First-principles data

| formula | symmetry | system | theory | result |
|---|---|---|---|---|
| Y3Au2Ag3(10-10) surface | P-62m | d_slab = 6.4 Å | HSE06 hybrid DFT | calculated E_gap 0.00 eV |
| Cs2PdTe2(010) surface | Immm | d_slab = 16.4 Å | HSEsol+SOC | calculated Eg (direct) 1.401 eV |
| SrMnGe(100) surface | P4/nmm | d_slab = 9.9 Å | GGA-PBEsol | electronic DOS in a window of about ±0.2 eV centered on the Fermi energy 0.655 states/eV per atom; spin polarisation in the vicinity of the Fermi level -19.07 %; highest spin moment of any atom 2.509 Bohr magnetons |
| YPdAs | P31m | neutral point defect V_{Y}, 27-atom supercell, referenced to the pure elements | r2SCAN meta-GGA | defect formation enthalpy ΔHf 3.88 eV |